Simulation summary

Within r2SCAN with spin–orbit coupling, GaSiTe3 [P-31m, #162] (remark: The undoped crystal's own electrons and holes change the coefficient by 10 μV/K or more up to 10¹⁸ per cm³ at 300 K, up to 10¹⁹ at 600 K and up to 10²⁰ at 900 K, and the second set's often at heavier doping and lower temperature too. Those values, of which some even have their sign reversed, hang on the gap, and on giving electrons and holes the same relaxation time. r2SCAN usually makes a gap too narrow. HSE06 gives these bands a gap of 0.42 eV) is found to have a Seebeck coefficient S_a of the undoped material at 300 K of 99 uV/K, a Seebeck coefficient S_a of the undoped material at 600 K of -2 uV/K, a Seebeck coefficient S_a of the undoped material at 900 K of -61 uV/K, a Seebeck coefficient along c at zero doping and T = 300 K of -391 uV/K, a Seebeck coefficient along c at zero doping and T = 600 K of -238 uV/K and a Seebeck coefficient along c at zero doping and T = 900 K of -153 uV/K.
Within r²SCAN, BaZn3(CO3)4 [R32] is found to have an average electronic permittivity ε_el of 3.06.
Within r²SCAN, SnMgLa2O6 [P2_1/c, #14] (at 300 K) is found to have a κ_lat (a axis) of 5.0 W/mK, a κ_L along b of 4.2 W/mK and a c-axis lattice thermal conductivity of 4.8 W/mK.
Within r²SCAN, Sc2BaF8 [C2/m, #12] is found to have a c_v at 298 K of 0.614 J/g·K.